First-principles data

## YBiTe3 (R3m, no. 160), at 600 K
r²SCAN+rVV10 results
median phonon group velocity (heat-carrying modes, minimum-κ direction): 1.0 km s⁻¹
median lifetime of phonons carrying heat along the worst-conducting direction: 35 ps

## AlOCl (Pmmn, no. 59), at 600 K
r²SCAN+rVV10 results
median phonon group velocity (heat-carrying modes, minimum-κ direction): 2.8 km s⁻¹
median lifetime of phonons carrying heat along the worst-conducting direction: 60 ps

## YWN3 (C2/c, no. 15), at 300 K
DFT (r2SCAN) results
median phonon group velocity (heat-carrying modes, minimum-κ direction): 1.8 km s⁻¹
median lifetime of phonons carrying heat along the worst-conducting direction: 18 ps

## NdBr3 (Cmcm, no. 63), at 300 K
r²SCAN+rVV10 results
median heat-carrier speed in the most thermally conductive direction: 1.6 km s⁻¹
median heat-carrier lifetime in the most thermally conductive direction: 8.1 ps

## Fe(PO4)F (C2/c, no. 15), at 600 K
r²SCAN+U results
median heat-carrier speed in the most thermally conductive direction: 2.7 km s⁻¹
median heat-carrier lifetime in the most thermally conductive direction: 1.9 ps

## suzukiite (BaVSi2O7), at 300 K
r²SCAN+U results
median phonon group velocity (heat-carrying modes, minimum-κ direction): 2.7 km s⁻¹
median lifetime of phonons carrying heat along the worst-conducting direction: 15 ps

## GdOBr (P4/nmm), at 300 K
r²SCAN+rVV10 results
median phonon group velocity (heat-carrying modes, minimum-κ direction): 0.80 km s⁻¹
median lifetime of phonons carrying heat along the worst-conducting direction: 7.8 ps

## RhSeF (C2/m, no. 12), at 300 K
r²SCAN+rVV10 results
median phonon group velocity (heat-carrying modes, minimum-κ direction): 0.92 km s⁻¹
median lifetime of phonons carrying heat along the worst-conducting direction: 32 ps

## Sr2InRh3O8 (R3m, no. 160), at 300 K
DFT (r2SCAN) results
median phonon group velocity (heat-carrying modes, minimum-κ direction): 2.8 km s⁻¹
median lifetime of phonons carrying heat along the worst-conducting direction: 6.3 ps

## ScPS4 (P-1, no. 2), at 300 K
r²SCAN+rVV10 results
median heat-carrier speed in the most thermally conductive direction: 2.5 km s⁻¹
median heat-carrier lifetime in the most thermally conductive direction: 11 ps

## GeSbS (Pnna, no. 52), at 600 K
r²SCAN+rVV10 results
median phonon group velocity (heat-carrying modes, minimum-κ direction): 1.0 km s⁻¹
median lifetime of phonons carrying heat along the worst-conducting direction: 51 ps

## CuTaO3 (C2/m), at 600 K
DFT (r2SCAN) results
median phonon group velocity (heat-carrying modes, minimum-κ direction): 1.1 km s⁻¹
median lifetime of phonons carrying heat along the worst-conducting direction: 5.9 ps

## V5Se4 (C2/m, no. 12), at 600 K
DFT (r2SCAN) results
median phonon group velocity (heat-carrying modes, minimum-κ direction): 1.6 km s⁻¹
median lifetime of phonons carrying heat along the worst-conducting direction: 8.1 ps

## EuBi2O4Br (P4/mmm, no. 123), at 300 K
DFT (r2SCAN) results
median heat-carrier speed in the most thermally conductive direction: 1.9 km s⁻¹
median heat-carrier lifetime in the most thermally conductive direction: 17 ps

## Sr3ScCrO6 (R-3c, no. 167), at 600 K
r²SCAN+U results
median phonon group velocity (heat-carrying modes, minimum-κ direction): 2.5 km s⁻¹
median lifetime of phonons carrying heat along the worst-conducting direction: 3.7 ps

## SrYAgSe2S (Cmcm), at 300 K
DFT (r2SCAN) results
median phonon group velocity (heat-carrying modes, minimum-κ direction): 1.6 km s⁻¹
median lifetime of phonons carrying heat along the worst-conducting direction: 17 ps

## Mg3MnO2(BO3)2 (C2/m, no. 12), at 600 K
r²SCAN+U results
median phonon group velocity (heat-carrying modes, minimum-κ direction): 3.3 km s⁻¹
median lifetime of phonons carrying heat along the worst-conducting direction: 5.0 ps

## Mg2AlO2(BO3) (Pbam), at 300 K
DFT (r2SCAN) results
median heat-carrier speed in the most thermally conductive direction: 4.2 km s⁻¹
median heat-carrier lifetime in the most thermally conductive direction: 4.3 ps

## CuPt2F12 (P-1), at 300 K
r²SCAN+rVV10 results
median phonon group velocity (heat-carrying modes, minimum-κ direction): 0.98 km s⁻¹
median lifetime of phonons carrying heat along the worst-conducting direction: 13 ps

## ilmenite-type KSbO3, at 300 K
DFT (r2SCAN) results
median phonon group velocity (heat-carrying modes, minimum-κ direction): 1.9 km s⁻¹
median lifetime of phonons carrying heat along the worst-conducting direction: 14 ps

## Mg2HgZn2Se5 (I-4m2), at 300 K
r²SCAN+rVV10 results
median phonon group velocity (heat-carrying modes, minimum-κ direction): 2.0 km s⁻¹
median lifetime of phonons carrying heat along the worst-conducting direction: 150 ps

## KLiZnO2 (C2/m, no. 12), at 300 K
DFT (r2SCAN) results
median phonon group velocity (heat-carrying modes, minimum-κ direction): 1.8 km s⁻¹
median lifetime of phonons carrying heat along the worst-conducting direction: 6.9 ps

## SrTm2O4 (Pnma, no. 62), at 600 K
DFT (r2SCAN) results
median heat-carrier speed in the most thermally conductive direction: 2.0 km s⁻¹
median heat-carrier lifetime in the most thermally conductive direction: 3.0 ps

## In4S3 (Pnnm, no. 58), at 300 K
r²SCAN+rVV10 results
median phonon group velocity (heat-carrying modes, minimum-κ direction): 1.3 km s⁻¹
median lifetime of phonons carrying heat along the worst-conducting direction: 18 ps